Be9H4O7 in I-4m2, No. 119 / r²SCAN+rVV10 / net magnetization: 0.00 Bohr magnetons per atom